## WMoSi2 [P21/m]
r2SCAN results
remark: doubtful
λ_e-ph: 0.074
electronic mean free path ℓ at 300 K: 33.62 nm

## cubic PtPd6Ag [No. 225]
r2SCAN results
λ_e-ph: 0.321
electronic mean free path ℓ at 300 K: 7.162 nm